DFT results

Calculations on substitutional Cu on the Y site in cubic yttria (charge +2, spin 1, on the Y site with 6 O at a mean 2.28 Å, about C1 symmetry, nucleus: Y with 6 O at 2.18 to 2.36 Å, 2.27 Å from the atom with the most spin) with DD-PBE0 on HSE06 geometries (remark: hardly checked against measurements for such a metal; a lower, rearranged state exists; the isotropic part lacks core polarization) yield an isotropic part of the ⁸⁹Y hyperfine tensor of 5.36 MHz and a ⁸⁹Y dipolar hyperfine coupling constant T (A∥ = A_iso + 2T) of -1.09 MHz.
With DD-PBE0 on HSE06 geometries, we obtain for substitutional Y on the Ti site complexed with H in an interstitial position in anatase titanium dioxide (space group I41/amd, no. 141) (charge +1, spin 1/2, about Cs symmetry, nucleus: Y with 6 O at 2.14 to 2.34 Å, part of the defect, 2.34 Å from the atom with the most spin) (remark: a lower, rearranged state exists; the isotropic part lacks core polarization) an isotropic part of the ⁸⁹Y hyperfine tensor of 4.49 MHz and a ⁸⁹Y dipolar hyperfine coupling constant T (A∥ = A_iso + 2T) of -0.42 MHz.
With HSE06, we obtain for In on Hf's site next to Y on Hf's site in monoclinic HfO2 (space group P21/c) (charge -1, spin 1/2, about C1 symmetry, nucleus: Y with 7 O at 2.17 to 2.34 Å, part of the defect, 4.3 Å from the atom with the most spin) (remark: this charge is never the stable one; the isotropic part lacks core polarization) an isotropic part of the ⁸⁹Y hyperfine tensor of -1.50 MHz and a ⁸⁹Y dipolar hyperfine coupling constant T (A∥ = A_iso + 2T) of -0.52 MHz.
Calculations on substitutional C on the Al site complexed with substitutional Y on the Al site in α-aluminum oxide (charge +2, spin 1/2, about C1 symmetry, nucleus: Y with 6 O at 2.02 to 2.38 Å, part of the defect, 4.23 Å from the atom with the most spin) with HSE06 (remark: the isotropic part lacks core polarization) yield an isotropic part of the ⁸⁹Y hyperfine tensor of -3.51 MHz and a ⁸⁹Y dipolar hyperfine coupling constant T (A∥ = A_iso + 2T) of -0.84 MHz.
Calculations on substitutional Y on the Ge site in hexagonal germania (charge +2, spin 3/2, about C1 symmetry, nucleus: Y with 7 O at 1.98 to 2.81 Å, part of the defect, 3.3 Å from the atom with the most spin) with r2SCAN on HSE06 geometries (remark: a lower, rearranged state exists; a state with opposed spins is lower; the ground state is unsure; the isotropic part lacks core polarization) yield an isotropic part of the ⁸⁹Y hyperfine tensor of 3.86 MHz and a ⁸⁹Y dipolar hyperfine coupling constant T (A∥ = A_iso + 2T) of -0.19 MHz.
With r2SCAN on HSE06 geometries, we obtain for substitutional Al on the Zr site complexed with substitutional Y on the Zr site in HZO (space group Pc, no. 7) (polar orthorhombic phase, Hf and Zr in alternate (001) planes, charge -1, spin 1/2, about C1 symmetry, nucleus: Y with 8 O at 2.14 to 3.04 Å, part of the defect, 2.58 Å from the atom with the most spin) (remark: this charge is never the stable one; the isotropic part lacks core polarization) an isotropic part of the ⁸⁹Y hyperfine tensor of 0.74 MHz and a ⁸⁹Y dipolar hyperfine coupling constant T (A∥ = A_iso + 2T) of -0.93 MHz.